| formula | space group | system | functional | remark | result | experiment |
|---|---|---|---|---|---|---|
| Al3Cu2Ir | Fmm2 | at a pressure of 3 GPa | revPBE | - | density of states within about 0.2 eV of the Fermi level 0.337 states/eV per atom | - |
| Au3Cu3InSn | Pmm2 | - | DFT (LDA) | - | density of states within about 0.2 eV of the Fermi level 0.331 states/eV per atom | - |
| B4Hf3Ti | Cmmm | at a pressure of 3 GPa | optB86b-vdW | - | density of states within about 0.2 eV of the Fermi level 0.520 states/eV per atom | - |
| AuCdSn2 | P-3m1 | - | vdW-DF-cx | - | density of states within about 0.2 eV of the Fermi level 0.347 states/eV per atom; mean Fermi velocity 8.711 10⁵ m/s | - |
| Mo2PS2 | R-3m | at 1.5 GPa | DFT (LDA) | - | density of states within about 0.2 eV of the Fermi level 0.653 states/eV per atom | - |
| MnPd | P4/mmm | - | revPBE | not the ground state | density of states within about 0.2 eV of the Fermi level 0.412 states/eV per atom; mean Fermi velocity 5.698 10⁵ m/s; spin polarisation near the Fermi level -38.11 %; largest spin moment on one atom 3.807 μB | MnPd (CuAuI type, P4/mmm): ordered moment = 4.4 μB (for Mn, 298 K, neutron diffraction) |
| CoPd2Si6 | P-3m1 | - | DFT-PBEsol | - | density of states within about 0.2 eV of the Fermi level 0.195 states/eV per atom | - |
| NbP2V | Imm2 | (001)-plane biaxial strain: -4.5% | DFT-PBE | - | density of states within about 0.2 eV of the Fermi level 0.315 states/eV per atom; mean Fermi velocity 2.692 10⁵ m/s; energy relative to the unstrained cell 67.18 meV/atom; mean in-plane stress, positive in tension -16.24 GPa | - |